Simulation summary

rutile tin dioxide [P42/mnm], point defect Os_{Sn}, charge +3, spin 1/2, about D2h symmetry
functional: PBEsol on HSE06 geometries
net spin on all the O atoms: 0.38 electrons
net spin on all the Os atoms: 0.54 electrons
net spin on all the Sn atoms: 0.07 electrons

cubic yttrium oxide, point defect Sn_{Y}, charge 0, spin 1/2, on the Y site with 6 O at a mean 2.28 Å, about S6 symmetry
functional: hybrid DFT (HSE06)
remark: this charge is never the stable one
net spin on all the O atoms: 0.58 electrons
net spin on all the Sn atoms: 0.35 electrons
net spin on all the Y atoms: 0.07 electrons

antiferrodistortive strontium titanate, point defect W_{Ti}, charge +1, spin 1/2, about C1 symmetry
functional: PBEsol on HSE06 geometries
remark: some of the distortion may be the host's own
net spin on all the O atoms: 0.12 electrons
net spin on all the Sr atoms: 0.03 electrons
net spin on all the Ti atoms: 0.65 electrons
net spin on all the W atoms: 0.20 electrons

monoclinic zirconia, Si_{Zr}–Ta_{Zr} pair, charge 0, spin 1/2, about C1 symmetry
functional: r²SCAN on HSE06 geometries
remark: this charge is never the stable one
net spin on all the O atoms: 0.33 electrons
net spin on all the Si atoms: 0.61 electrons
net spin on all the Ta atoms: 0.01 electrons
net spin on all the Zr atoms: 0.05 electrons